Computed values

a free-standing (-111) film of 6 cation layers cut from monoclinic (P21/c) HfO2, 2×1 cell, bare, doped with 2 Al for Hf and 1 O vacancy per 87 Å² cell, dopants in the outermost cation layer
functional: r²SCAN on r²SCAN+rVV10 geometries
remark: not checked against measurements
solution energy E_sol with respect to α-alumina and monoclinic HfO2: 0.679 eV per Al
vacuum-level offset of the doped film minus that of the undoped film (dopant-side face relative to the opposite face): -0.46 eV

substrate-free ZrO2 film 6 cation layers thick, cut parallel to the (-111) plane of the monoclinic P21/c crystal, bare slab, 2 Al_Zr + 1 V_O per 44 Å² cell, Al in the topmost cation layer
functional: r²SCAN on r²SCAN+rVV10 geometries
remark: not checked against measurements
solution energy E_sol with respect to α-alumina and monoclinic ZrO2: 0.870 eV per Al
vacuum-level offset of the doped film minus that of the undoped film (dopant-side face relative to the opposite face): 0.11 eV